Simulation summary

Compound  Symmetry  Case  Functional  DOS within ~0.2 eV of EF [states/eV per atom]
Ga2Se2Te  R-3m  -  LDA  0.296
Pt5Ti  Cmmm, #65  -  r2SCAN+rVV10  0.771
Ba2InSiZn2  P-6m2, #187  -  r2SCAN  0.488
Sn2Te  P63/mmc, #194  on the lattice of Pt2Te  r2SCAN-L  0.471